DFT results

1. Y2AsO (R-3m): r2SCAN meta-GGA bulk modulus 106 GPa
2. delafossite EuCuO2: r2SCAN+U interband onset 0.65 eV, sunlight absorbed by an opaque piece 83 %, daylight through a 10 nm film 92 %, width of hyperbolic range 0.00 eV, mean interband ε2 from 800 to 2500 nm 2.8
3. C16H14N2O3S2 (P-1): r2SCAN + spin-orbit coupling r2SCAN gap with the coupling 2.82 eV
4. BaCrC (P4/nmm): r2SCAN+rVV10 resistivity times mean free path along worst axis 180 ×10⁻¹⁶ Ω m²